Computed values

* MgIn2GeN4 (space group Pc, #7): HSE06+D3 net spin moment 0.0 μ_B/atom